r²SCAN run on orthorhombic Pd₄Ca₃P₄ (space group Pmmm, orthorhombic) finished: net spin moment = 0.00 μB per atom
r²SCAN run on orthorhombic GaFe₃Si₂ (space group P2₁2₁2₁, orthorhombic) finished: net spin moment = 0.74 μB per atom
r2SCAN+rVV10 run on monoclinic Rb₅As₂Br₂ (space group C2/m, monoclinic) finished: net spin moment = 0.00 μB per atom
r2SCAN+rVV10 run on hexagonal Hf₃Se₂ (space group P6₃/mmc, hexagonal) finished: net spin moment = 0.00 μB per atom
r2SCAN+rVV10 run on monoclinic Ba₂O₂F₂ (space group C2/m, monoclinic) finished: net spin moment = 0.00 μB per atom
r²SCAN run on tetragonal AlTcGe (space group I4mm, tetragonal) finished: net spin moment = 0.00 μB per atom
r2SCAN+rVV10 run on PbCuF6 (space group P-1) finished: net spin moment = 0.12 μB per atom
r2SCAN+rVV10 run on tetragonal AlCd₂AgTe₄ (space group I4̄, tetragonal) finished: net spin moment = 0.00 μB per atom
r2SCAN+rVV10 run on Na2PdF5 (space group C2/c) finished: net spin moment = 0.00 μB per atom
r²SCAN run on Zr31SiN32 (space group Pm-3m) finished: net spin moment = 0.00 μB per atom
r2SCAN+rVV10 run on tetragonal AlIn₂AgSb₂Te₂ (space group P4̄m2, tetragonal) finished: net spin moment = 0.00 μB per atom
r2SCAN+rVV10 run on Sc3GaC3 (space group Pmma) finished: net spin moment = 0.00 μB per atom